When the reaction acetone → acetone* (bound by its C and its O) on amorphous HfO₂ with 6.7 OH/nm² (10 Pa gas pressure, 1.19 nm² cell) is calculated with transition-state theory on ωB97M-V//r2SCAN+rVV10 (remark: r2SCAN+rVV10 missed its lab check on sticking probabilities; one patch of a glass that a learned potential made; with estimated vibrations), the log10(k/s⁻¹) from the adsorbed state at 250 °C is 6.2.
We ran transition-state theory on optB88-vdW//r2SCAN+rVV10 on the reaction Hf(OiPr)4 → C12H27HfO4* + H* (by C-H scission; Hf(OiPr)4 = tetraisopropoxohafnium) at a full inhibitor layer of aniline (bound by aniline → C6H6N* + ½ H2; 2.7 per nm²) on bare W(110) (1.48 nm² cell, gas at 10 Pa) (remark: not checked against measurements; with estimated vibrations) and found that its log10(k/s⁻¹) from the adsorbed state at 250 °C is -3.2.
We ran transition-state theory on rev-vdW-DF2//r2SCAN+rVV10 on the reaction Ru(tmm)(CO)3 → Ru(tmm)(CO)2* + CO* (Ru(tmm)(CO)3 = tricarbonyl(trimethylenemethane)ruthenium) on Cu(110) (clean surface) (10 Pa gas pressure, 1.08 nm² cell) (remark: this method missed its lab check on sticking probabilities; a higher saddle may lie on the way; the adsorbed molecule has a nearly broken bond; with estimated vibrations) and found that its log10(k/s⁻¹) from the adsorbed state at 250 °C is 5.5.
When the reaction O-H* + Mo(PhEt)2 → O-Mo(PhEt)(PhEt·H)* (Mo(PhEt)2 = bis(ethylbenzene)molybdenum) on dehydrated a-SiO₂ (1.4 free OH nm⁻², strained and exposed Si) (10 Pa gas pressure, 1.45 nm² cell) is calculated with transition-state theory on rev-vdW-DF2//r2SCAN+rVV10 (remark: this method missed its lab check on sticking probabilities; a lower path may exist; one patch of a glass that a learned potential made; the slab has a lower form; with estimated vibrations), the log10(k/s⁻¹) from the adsorbed state at 250 °C is -1.1.